Computed values

crystal; space group; case; method; remark; average electron effective mass [m_e]
Hf2GeN2O3; Cmc21; -; DFT (PBEsol); -; 1.26
3R-tungsten disulfide; -; -; PBE+D3(BJ); -; 0.53
monoclinic ordered Ga0.25Al0.75P0.25Sb0.25As0.5; Pm, no. 6; -; DFT (PBEsol); -; 0.10
monoclinic InTeI; P21/c, no. 14; 2D sheet, 1 ML; revPBE+D3(BJ); -; 1.30
tetragonal KLaZrSnO6; I4/mmm, no. 139; -; DFT (PBE); -; 2.55
monoclinic GaB2N2As; Cm, no. 8; -; PBE+D3(BJ); doubtful: the gap is so narrow that the bands may be inverted; 0.35
orthorhombic ordered AuBr0.75Cl0.25; Imm2, no. 44; -; PBE+D3(BJ); -; 0.19
monoclinic ordered Sb2S0.5Se1.5Te; Cm, no. 8; -; GLLB-SC; doubtful; 0.66
AlGaAs2; Cm; -; DFT (PBEsol); -; 0.06
hexagonal Hf2N2S; P63/mmc, no. 194; -; revPBE; -; 0.44
rhombohedral ordered ZrGe0.5Si1.5N4; R-3m, no. 166; -; revPBE; -; 0.56
orthorhombic ordered K2Na2OI0.5Cl1.5; Amm2, no. 38; -; DFT-LDA; -; 0.37